Computed values

We ran r²SCAN+U on Y2MgCrO6 (P-1, no. 2) and found that its number of 4d electrons per yttrium atom in filled states is 1.2, its barycentre of the filled part of the Y 4d band referenced to the valence band edge Ev is -3.22 eV, its number of 3d electrons per chromium atom in filled states is 3.9, its barycentre of the filled part of the Cr 3d band referenced to the valence band edge Ev is -3.08 eV, its number of 2p electrons per oxygen atom in filled states is 5.0 and its barycentre of the filled part of the O 2p band referenced to the valence band edge Ev is -2.70 eV.

We ran r²SCAN+rVV10 on Ba3Zr2S6 (R-3c, no. 167) and found that its worst-axis resistivity scaling figure of merit ρ0 × λ is 143 ×10⁻¹⁶ Ω m².

We ran r2SCAN meta-GGA on Tb6Co2Ga (Immm, no. 71) and found that its mean Tb Bader volume is 22.8 Å^3, its mean Co Bader volume is 23.8 Å^3 and its mean Ga Bader volume is 34.6 Å^3.

We ran r2SCAN meta-GGA on LaNiAl3 (Pnma, no. 62) and found that its reflectance at a wavelength of 450 nm is 55 %, its reflectance at a wavelength of 550 nm is 55 %, its reflectance at a wavelength of 633 nm is 53 % and its reflectance at a wavelength of 650 nm is 54 %.